Simulation summary

Task: estimate the r2SCAN result for NiCuAl3 (I4mm, no. 107) (remark: doubtful: it includes the strain energy of another functional's geometry).
Answer: formation energy per atom -0.3 eV per atom